| Compound | Symmetry | Case | Method | Remark | Result |
|---|---|---|---|---|---|
| 2H-MoS2 | P63/mmc | C on S's site next to W on Mo's site, 2H polytype, at the measured lattice, charge -1, Cs symmetry | RPBE | - | C-W bond distance at the defect site 2.044 Å |
| aminated m-HfO<sub>2</sub>(001) with 3.8 bridging NH<sub>2</sub>/nm² and 3.8 bridging OH/nm² | - | C atom (in C4F5; bonded to 2 C, and to O of the surface) of reacted hexafluorobutadiene (split into C4F5 (on O) and F (on Hf)), adsorption density 0.95 nm⁻² | r2SCAN ΔSCF on r2SCAN+rVV10 geometries | not checked against measurements; the surface is metastable, as it has a lower form; other products may be lower | C 1s core-level shift (CLS) vs. C bonded to 2 C and F in gas-phase C<sub>4</sub>F<sub>6</sub> -3.08 eV; initial-state part of the C 1s shift (relative to C bonded to 2 C and F in gaseous C4F6) -1.78 eV; final-state (screening) part of the C 1s shift (relative to C bonded to 2 C and F in gaseous C4F6) -1.30 eV |
| ordered Hf<sub>0.5</sub>Zr<sub>0.5</sub>O<sub>2</sub> | Pc | complex formed by Mg at the Hf position and an O vacancy defect, polar orthorhombic phase, Hf and Zr in alternate (001) planes, charge +1, spin 1/2, on the O site with 2 Hf and 1 Zr at a mean 2.11 Å, about C1 symmetry, nucleus: Mg with 6 O at 2.06 to 2.31 Å, part of the defect, 2.21 Å from the atom with the most spin | r2SCAN on HSE06 geometries | this charge is never the stable one; the isotropic part lacks core polarization | isotropic HFCC of magnesium-25 1.67 MHz; anisotropic ²⁵Mg hyperfine coupling constant b (A∥ = a + 2b) -0.24 MHz |
| monolayer boron phosphide on a polar monolayer of α-In2Se3-type Ga2S3 | - | 2×2 on √3×√3 cells, rotated by 30°, the polar layer strained to fit, the polar layer's dipole away from boron phosphide, which lies on its sixfold side | HSE06-D3(BJ) on r2SCAN+rVV10 geometries | not checked against measurements | ΔV (vacuum above minus vacuum below) -1.419 V |